First-principles data

uncovered (111) face of iridium, surface Ir atom (bonded to 9 Ir, and to Ga of the adsorbate; level with the adsorbate-free surface's top heavy atom; one of 2 alike) beside reacted GaCl3 (split into Cl2Ga (on Ir) and Cl (on Ir)), θ = 0.98 nm⁻²; r2SCAN ΔSCF on r2SCAN+rVV10 geometries (remark: its lab check passed, but had no case like this; other products may be lower); iridium 4f7/2 electron binding energy below the Fermi level after calibration against a single experimental peak 60.25 eV; E_B(Ir 4f7/2) − E_B(substrate Ir 4f7/2) -0.56 eV; initial-state Ir 4f7/2 chemical shift referenced to the substrate signal -0.64 eV; Ir 4f7/2 final-state shift vs. the substrate line 0.08 eV